DFT results

Within DFT-r2SCAN, hexagonal Sc<sub>4</sub>B<sub>7</sub>C (space group P6/mmm, #191) (long dopant–dopant distance) is found to have a minimum C–C separation of 3.566 Å.